DFT results

formula & space group & system & functional & remark & CBM effective mass [m0] \\
\hline
KMgSb & P4/nmm & -3% biaxial strain in the (110) plane & LDA & - & 0.27 \\
CoAlO3 & R-3 & at 9 GPa & MS2 & - & 1.91 \\
K2TaNbO6 & P4/mmm & - & mBJ & - & 0.56 \\
Mg2Zn3O5 & R3m & - & GGA-PBEsol & - & 0.21 \\
BaCaTi2O6 & Amm2 & -1.5% biaxial strain in the (001) plane & rSCAN & - & 0.69 \\
ScInAl2O6 & R3 & -1% biaxial strain in the (10-10) plane & GGA-PBEsol & - & 0.41 \\
CuMnO2 & P-1 & at 5 GPa & LAK & - & 1.04 \\
Li5PS4Cl2 & Amm2 & +1.5% uniaxial strain along [010], other dimensions held & GGA-PBE & - & 1.26 \\
Al2B2N3As & Pmm2 & - & mBJ & - & 0.62 \\
LiBiTi2O6 & R3 & +1% biaxial strain in the (0001) plane & GGA-PBE & doubtful & 1.70 \\
YAlO3 & R32 & - & optB86b-vdW & - & 0.49 \\
Mg2ZnCdO4 & P-4m2 & +2% uniaxial strain along [110] & GGA-PBEsol & - & 0.24 \\